A neutral vacant Cu site in Be$_4$CuCd (F-43m, No. 216) (24-atom cell, from the pure elements) was studied in DFT (PBE), where its defect formation enthalpy ΔH$_f$ equals 0.88 eV. Within DFT (PBEsol), Ga replacing Ge in ThNi$_2$Ge$_2$ (I4/mmm, No. 139) (under +0.75% of biaxial strain in the (001) plane (on the ordered crystal's own axes), 1 in 10) is found to have a density of electronic states g(E) within roughly 0.4 eV on either side of the Fermi level of 0.702 states/eV per atom.